Computed values

At the r2SCAN meta-GGA level, a (001)-oriented surface of monoclinic CoIr2 (C2/c) (slab thickness = 10.8 Å) (remark: doubtful) shows a work function of 5.28 eV. At the optB88-vdW level, a (010)-oriented surface of orthorhombic Al4TaTi (Amm2) (slab thickness = 5.9 Å) shows a work function of 4.54 eV. According to rev-vdW-DF2, a sheet of Pb2SnGeS4 (Pm) (2 layers) (remark: doubtful) has a work function of 2.89 eV. According to DFT (PBE), a (110)-oriented surface of tetragonal GeMoSi (I4mm) (slab thickness = 11.5 Å) has a work function of 4.16 eV.